Simulation summary

PtAg (P4/mmm) / DFT (r2SCAN) / ΔEf 0.02 eV atom⁻¹
TeICl (P2₁/m) / r²SCAN+D4 / ΔEf -0.31 eV atom⁻¹
Th₅Ge₃ (P6₃/mcm) / DFT (r2SCAN) / net magnetization 0.00 Bohr magnetons per atom
thortveitite-type dimagnesium diphosphate / DFT (r2SCAN) / net magnetization 0.00 Bohr magnetons per atom
CaC₆ (P6/mmm) / DFT (r2SCAN) / volume per atom 10.4 Å³/atom
PdPtSeBr2 (Cm), temperature: 300, bands: hse06, carriers: electrons, doping: 19 / r²SCAN's bands fitted to HSE06's (with spin-orbit coupling) / energy gap Eg of the band structure used, at the HSE06+SOC level 1.44 eV
Sn2(SO4)F2 (P2) / r²SCAN+rVV10 / net magnetization 0.00 Bohr magnetons per atom
ThWN3 (Pm-3m) / r²SCAN+rVV10 / ΔEf -1.29 eV atom⁻¹
CrRuP₄ (P2/m) / DFT (r2SCAN) / net magnetization 0.00 Bohr magnetons per atom
Rb₂UTiO₆ (Amm2) / DFT (r2SCAN) / net magnetization 0.00 Bohr magnetons per atom
NaBaNiGa (Cmcm) / DFT (r2SCAN) (remark: the magnetic order is undecided) / net magnetization 0.04 Bohr magnetons per atom
La₂O₂(C₄O₄) (C2/m) / r²SCAN+rVV10 / calculated electronic band gap 3.02 eV
LiYCu₂Ga₂ (Cmmm) / DFT (r2SCAN) / ΔEf -0.39 eV atom⁻¹
niobium dioxychloride (NbO₂Cl) (P2₁/m) / HSE06+D3 / calculated smallest direct band-gap energy Eg,dir 4.19 eV / mass per unit volume 3.72 g/cc / energy above the convex hull of competing phases 19 meV/atom
Na₂PbSnF₆ (R3) / DFT (r2SCAN) / mass per unit volume 5.09 g/cc / cohesive energy of the solid 4.01 eV atom⁻¹
MgNi2Si2 (I4/mmm) / DFT (r2SCAN) / volume per atom 13.8 Å³/atom